When the reaction Cu(P(CH3)3)(acac)* → Cu(CH3C(O)CHC(CH2)O)(P(CH3)3)* + H* on Cu(111) (acac: acetylacetonate) is calculated with RPBE//rev-vdW-DF2 (remark: this method puts whole depositions too far uphill), the reaction energy (each species adsorbed separately) is 0.68 eV.
We ran rev-vdW-DF2 on the dissociation of adsorbed CH₂CH to adsorbed CH₂ and CH on Sc/Si-terminated ScSi(010) (c < a < b setting) (remark: not checked against measurements) and found that its reaction energy (each species adsorbed separately) is 0.54 eV.
We ran r2SCAN+rVV10 on the reaction Al-O + H2 → Al-H + H-O of one molecule with one Al-O bond in a-LaAlO₃ (min. found across such bonds) (remark: this method missed its lab check on reaction energies; a learned potential made the glass; the search is unsure in glasses with a metal; the attacked bond doesn't fully break) and found that its reaction energy (from the free gas and the empty glass, negative if favourable) is -0.04 eV.
When the reaction CH2CCH2O* → CH2CCH2* + O* on Co(0001) is calculated with RPBE//rev-vdW-DF2 (remark: not checked against measurements; the program warned about an electronic state), the reaction energy (each species adsorbed separately) is -0.55 eV.